| formula | case | functional | remark | result |
|---|---|---|---|---|
| Sn-doped Σ11 (332)[1-10] symmetric tilt grain boundary in bcc Mo | 0.93 nm² per solute atom | RPBE | only its sign in r2SCAN was checked against measurements | Rice-Wang change in the work of separation per solute atom (negative if embrittling) (solute left where the cleavage finds it) -1.26 eV |
| H at the Σ5 (210)[001] symmetric tilt grain boundary in fcc Cu | one solute atom per 0.86 nm² | DFT (r2SCAN) | only its sign was checked against measurements | Rice-Wang change in the work of separation per solute atom (negative if embrittling) (solute at its most stable site on either fracture surface) -0.44 eV; change in the work of separation per area (solute at its most stable site on either fracture surface) -0.08 J/m² |